Calculated properties

At the MACE-MPA-0 (machine-learned potential) level, monoclinic MoWPt4Si6 in Pm shows a V/N of 14.8 Å³/atom. According to HSE06, the (11-20) surface plane of hexagonal Ti2In in P63/mmc (7.0 Å film) has a calculated band gap of 0.00 eV. At the r²SCAN level, an Ag substitutional on Ca in monoclinic CaScAuSe3 in P21/m (1 in 4) shows a substitutional energy of 4.13 eV. According to HSE06, rhombohedral SnGe3O6 in R3 has a threshold energy for strong absorption (10 per micrometer) of 4.310 eV, a R(589 nm) of 12.05 %, a RI at 589 nm of 2.064, a 589 nm extinction coefficient of 0.000, a RI at 193 nm of 2.004 and a 193 nm extinction coefficient of 0.884. At the N12 level, a neutral Ni-on-W antisite in WMoRuNi in Pmmm (32-atom cell, from the pure elements) (remark: doubtful: it includes the strain energy of another functional's geometry) shows a formation energy of 0.42 eV. At the PBEsol level, tetragonal Cs4TeHI in I4mm shows a lowest optical phonon frequency at Γ (imaginary shown as negative) of 25.22 cm⁻¹. According to r2SCAN+rVV10, a F substitutional on O (4-fold site) in tetragonal Zr3SiO8 in I-42m (1 in 32) has a substitutional energy of 1.86 eV. At the r2SCAN+rVV10 level, the (001) surface plane of triclinic FeCo4Ni7 in P-1 (18.0 Å film) shows a net spin moment of 1.27 μB/atom.